Calculated properties

Tl2HgBr4 (thallium mercury bromide) (C2/m, No. 12), (001) surface plane, 7.4 Å film | PBEsol | calculated smallest direct gap 2.246 eV
MnCoB2 (manganese cobalt boride) (Pmc2_1, No. 26) | PBEsol | density of states within about 0.2 eV of the Fermi level 0.631 states/eV per atom | spin polarisation near the Fermi level -40.10 % | largest spin moment on one atom 1.559 μB
Al6As5Sb (C222, No. 21), neutral Al self-interstitial (Al_i), 24-atom cell, from the pure elements | HSE06 (remark: doubtful: it includes the strain energy of another functional's geometry) | formation energy 3.51 eV
MgZn2N2 (P-3m1), (10-11) surface, 10.2 Å film | HSE06 | calculated band gap 1.22 eV
Y-Pd-Ag compound Y2Pd5Ag (I4/mmm, No. 139) | PBEsol | density of states within about 0.4 eV of the Fermi level 0.180 states/eV per atom
CoAl2TeO8 (Cmmm, No. 65), neutral O vacancy (V_O) (next to 2 Al and 1 Te), 24-atom cell | PBEsol | density of states within about 0.4 eV of the Fermi level 0.254 states/eV per atom | spin polarisation near the Fermi level -41.48 % | net spin moment of the cell 1.953 μB | largest spin moment on one atom 0.490 μB
magnesium nitride (R-3c, No. 167), (11-20) surface plane, 8.1 Å film | r²SCAN+D3(BJ) | surface energy 1.97 J/m²
orthorhombic barium indate, substitutional Zn impurity at the In site (Zn_In) (6-fold site), 1 in 8 | optPBE-vdW (remark: doubtful: it includes the strain energy of another functional's geometry) | substitution energy 1.82 eV
Zr-Rh-Au compound Zr2RhAu6 (C2/m, No. 12), (001) surface plane, 18.7 Å film | r2SCAN | surface energy 1.55 J/m²
Ru-Ni-Cu compound RuNi2Cu (R3m, No. 160) | PBEsol | volume 11.5 Å³ per atom
SrAg6F8 (strontium silver fluoride) (R-3, No. 148), substitutional O impurity at the F site (O_F) (7-fold site), 1 in 24 | PBEsol | net spin moment of the cell 1 μB | largest spin moment on one atom 0.240 μB
RbTlAu2I4 (I222), (001) surface, 4.3 Å film | SCAN+rVV10 (remark: doubtful: it includes the strain energy of another functional's geometry) | surface energy 0.15 J/m²
Ca2Pt3NiGe4 (C222), Pb substituting for Ge (site 2 of 3), 1 in 12 | r2SCAN | substitution energy 1.13 eV
Ir-Co-Ni-Al compound Ir2Co2NiAl5 (P2/m, No. 10) | PBEsol | density of states within about 0.2 eV of the Fermi level 0.415 states/eV per atom | shear modulus (Hill average) 104.0 GPa | Young's modulus (Hill average) 267.6 GPa | Poisson's ratio (Hill average) 0.286 | longitudinal speed of sound in a polycrystal 6.073 km/s | transverse speed of sound in a polycrystal 3.323 km/s
Ag-Cu compound AgCu3, film with its surfaces parallel to the (110) planes, about 8 Å thick ({100} on the underlying cubic axes), with Rh for the outermost Ag | SOGGA | density of states within about 0.2 eV of the Fermi level 0.543 states/eV per atom
Ca-Ni-Cu-Sn compound Ca2NiCuSn4 (Amm2, No. 38), (010) surface plane, 10.9 Å film | PBEsol | surface energy 0.78 J/m²
Hf4Ni4BiSb3 (hafnium nickel bismuth antimonide) (Fmm2, No. 42) | r²SCAN+D3(BJ) | density 10.13 g/cm³ | mean distance to the nearest neighbour 2.566 Å | lattice constant a 6.370 Å | lattice constant b 8.013 Å | lattice constant c 19.56 Å | mean distance from Bi to its nearest neighbour 2.736 Å
Mg-Pd-Zn compound MgPd2Zn (I4/mmm, No. 139) | HISS | density of states within about 0.4 eV of the Fermi level 0.206 states/eV per atom
Sn3GeSi2 (Cm, No. 8), substitutional Pb impurity at the Sn site (Pb_Sn) (site 2 of 6), 1 in 18 | optB86b-vdW (remark: doubtful: it includes the strain energy of another functional's geometry) | substitution energy 0.69 eV
Fe-Co-Ga compound Fe4CoGa2 (R-3m, No. 166), substitutional Os impurity at the Fe site (Os_Fe) (next to 3 Co, 7 Fe and 4 Ga), 1 in 16 | PBEsol | density of states within about 0.4 eV of the Fermi level 0.869 states/eV per atom | spin polarisation near the Fermi level 3.62 % | largest spin moment on one atom 2.221 μB
Ge7Si (Pm, No. 6), neutral Ge vacancy (V_Ge) (site 4 of 7), 32-atom cell, Si-rich | LDA (remark: doubtful: it includes the strain energy of another functional's geometry) | formation energy 2.63 eV
Li-Hf-Pt-Al compound LiHfPtAl (F-43m, No. 216), substitutional Ge impurity at the Al site (Ge_Al), 1 in 8 | HSE06 | calculated widest gap near the Fermi level 1.769 eV | calculated gap between filled and empty levels 0.000 eV
H8N2ClF (F-43m, No. 216) | PBEsol | electron effective mass 0.43 electron masses
FeNi14Si (P4/mmm), neutral Ni vacancy (site 1 of 5), 32-atom cell | optPBE-vdW | density of states within about 0.4 eV of the Fermi level 1.252 states/eV per atom | spin polarisation near the Fermi level -42.41 % | net spin moment of the cell 17.25 μB | largest spin moment on one atom 2.668 μB
Ba4PbAt4 (C2/m, No. 12) | HSE06 | formation energy -1.70 eV per atom
TiNi7 (P-6m2), neutral Ni vacancy (site 2 of 3), 24-atom cell | r2SCAN | mean outward shift of the defect site's first shell of neighbours -0.029 Å | largest shift of a host atom 0.142 Å
Sc-Ga-Sn compound Sc2GaSn3, film with its surfaces parallel to the (001) planes, about 8 Å thick (on the ordered crystal's own axes), with Al for the outermost Sn | HISS+SOC | calculated band gap 0.00 eV
Zr3SnN (Cmcm), C substituting for N, 1 in 6 | HSE06 | density of states within about 0.4 eV of the Fermi level 0.379 states/eV per atom
Sc4RhPd2Ga (R-3m), (10-10) surface, 6.7 Å film | HSE06 | density of states within about 0.2 eV of the Fermi level 0.566 states/eV per atom
Ca3HfZr2N6 (calcium hafnium zirconium nitride) (C2/m, No. 12), (100) surface plane, 21.1 Å film | r²SCAN+rVV10 | electron affinity 2.65 eV
AgAlSiTe4 (I-4, No. 82), neutral Al vacancy (V_Al), 35-atom cell | r2SCAN | calculated widest gap near the Fermi level 0.464 eV | calculated gap between filled and empty levels 0.000 eV
HgPb4Se4Te (I4mm, No. 107) | GFN1-xTB (tight binding) | volume 26.4 Å³ per atom